{"compound": "InN", "space_group": "P63mc", "system": "threading edge (a-type) dislocation, Burgers vector 1/3⟨11-20⟩, line along [0001], glide plane (1-100), lowest core structure found, dipole array with cores 19 Å apart", "method": "DFT (r2SCAN)", "remark": "not checked against measurements", "shortest In–N bond in the dislocation core [Å]": 2.09, "d_max(In–N) at the core [Å]": 2.35, "In-In bond length at the dislocation core [Å]": 2.58, "N-N bond length at the dislocation core [Å]": 1.44}